Calculated properties

crystal & space group & case & theory & remark & result \\
\hline
ScHf$_2$NiCu$_2$Al$_3$(010) surface & Amm2 & slab thickness = 22.3 Å & PBEsol & - & E$_{surf}$ 2.29 J m-2 \\
Ba$_2$LaTaO$_6$ & R$\bar{3}$ & neutral O interstitial, supercell of 30 atoms & DD-r2SCANH & - & theoretical widest DOS gap near the Fermi level E$_F$ 5.778 eV; theoretical HOMO-LUMO gap 5.778 eV \\
Au$_2$Cu$_8$Ge & C2/m & - & MACE-MPA-0 (machine-learned potential) & - & frequency of the lowest Γ-point optical mode (negative values denote imaginary frequencies) 45.36 1/cm \\
Bi$_3$InSe$_6$(010) surface & P2$_1$/m & slab thickness = 4.1 Å & PBEsol & - & E$_{vac}$ − E$_{CBM}$ 4.40 eV \\
Ge2Se3 & R-3m & P substituting for Se (6-fold site), 1 in 21 & rVV10 & - & DOS within ~0.4 eV of E$_F$ 0.476 states/eV per atom \\
ordered AlP$_{0.6}$As$_{0.4}$ & C2 & - & HISS & - & theoretical direct band gap 2.911 eV; hole conductivity effective mass (directional harmonic mean) 0.320 m₀ \\
ZrTiPd & P4/mmm & - & LDA & - & DOS within ~0.4 eV of E$_F$ 0.807 states/eV per atom \\
Na$_2$Ba$_2$UO$_2$S$_4$ & P$\bar{1}$ & - & HSE06 & - & theoretical widest DOS gap near the Fermi level E$_F$ 2.626 eV; theoretical HOMO-LUMO gap 2.626 eV \\
VCo2Ga & Fm-3m & - & PBEsol & - & DOS within ~0.4 eV of E$_F$ 0.710 states/eV per atom; spin polarization near the Fermi level 44.22 %; highest spin moment of any atom 0.913 Bohr magnetons \\
RuSn2 & I4/mcm & Pt substituting for Sn, 1 in 16 & PET-OMat-S (machine-learned potential) & - & substitutional energy 0.69 eV \\
Al4As3Sb & P3m1 & neutral Li interstitial, 64-atom cell, from the pure elements & AM05 & doubtful: it includes the strain energy of another functional's geometry & E$_f$ 0.34 eV \\
ordered In$_{0.5}$Ga$_{1.5}$NAs(010) surface & Cm & slab thickness = 3.6 Å & LDA & - & ionization energy 5.34 eV \\
PtN2 & Pa-3 & Zr substituting for Pt, 1 in 8 & r²SCAN & - & lattice constant a 4.879 angstrom; ⟨d$_{NN}$⟩ (dopant site, 6-fold coordination) 2.208 angstrom; volume change per atom 3.151 % \\
CoNi$_3$Cu$_2$(100) surface & Pmn2$_1$ & slab thickness = 3.7 Å & PBEsol & - & nearest-neighbor distance averaged over all atoms 2.334 angstrom; slab thickness between the outermost nuclei 2.430 angstrom; shortest interatomic distance d$_{min}$ 2.167 angstrom \\
In4Ga2Te3Se3 & Cm & - & SOGGA & - & hole conductivity effective mass (directional harmonic mean) 0.227 m₀ \\
MgSc$_3$In & Cmcm & - & PET-MAD-S 1.6 (machine-learned potential) & - & incompressibility 54 GPa \\
Sc$_4$Pd$_2$Al & R$\bar{3}$m & - & PBEsol & - & V/N 19.5 Å³/atom \\
ordered Ga$_{0.75}$Al$_{0.25}$As & Amm2 & - & PBEsol & - & heat of formation -0.34 eV atom⁻¹ \\
Mg$_2$YPd$_4$Al(11$\bar{2}$0) surface & R$\bar{3}$m & slab thickness = 4.5 Å & HISS & - & DOS within ~0.2 eV of E$_F$ 0.385 states/eV per atom \\
KLiMgO2 & C2/m & neutral O vacancy (5-fold site), 30-atom cell & TASK & doubtful & theoretical widest DOS gap near the Fermi level E$_F$ 3.253 eV \\
TiVGe & Pnma & (001) surface, 16.0 Å film & r²SCAN & - & DOS within ~0.2 eV of E$_F$ 0.729 states/eV per atom \\
RhPd$_4$Zn$_5$ & P4/mmm & Cd-for-Zn substitution (site 1 of 3), 1 out of 20 & r2SCAN+SOC & - & DOS within ~0.4 eV of E$_F$ 0.270 states/eV per atom \\
ordered TiP$_{0.5}$Sb$_{0.5}$ & P6$_3$/mmc & Sn-for-Sb substitution, 1 out of 8 & MVS & - & DOS within ~0.4 eV of E$_F$ 0.494 states/eV per atom \\
zircon-type lutetium orthovanadate(100) surface & I4$_1$/amd & slab thickness = 7.0 Å & HISS+SOC & - & ionization energy 9.18 eV \\
TiTaO$_4$(010) surface & P2/c & slab thickness = 16.9 Å & HSE06 & - & total magnetic moment per atom 0.17 μB/atom \\
MnFe3Co & Cm & (010) surface, 3.9 Å film & MEAM (force field) & - & E$_{surf}$ 2.05 J m-2 \\
ordered Cd$_{0.8}$Zn$_{0.2}$Se$_{0.2}$Te$_{0.8}$ & Cm & - & HSE06 & - & heat of formation -0.63 eV atom⁻¹ \\
LiSrCrF$_6$ & P312 & neutral H interstitial, supercell of 27 atoms & r²SCAN & doubtful: two programs disagree under PBEsol & highest spin moment of any atom 3.693 Bohr magnetons \\
Ag$_5$BiTe$_6$ & C2/m & neutral Te vacancy defect (site 2 of 2), supercell of 36 atoms & LDA & doubtful: the cells may differ in a second way, such as a distortion that only some of them made, so their differences needn't come from the stated change & DOS within ~0.4 eV of E$_F$ 0.474 states/eV per atom \\
Sc$_2$TeSeCl$_2$ & C2/c & - & r2SCAN+D3(BJ) & - & V/N 26.6 Å³/atom \\
Ba$_2$Rh$_2$Zn & R$\bar{3}$m & - & MACE-MPA-0 (machine-learned potential) & - & frequency of the lowest Γ-point optical mode (negative values denote imaginary frequencies) 32.74 1/cm \\
Mg2GaGe & P21/m & (010) surface, 6.0 Å film & r2SCAN+SOC & doubtful: it includes the strain energy of another functional's geometry & E$_{surf}$ 0.81 J m-2 \\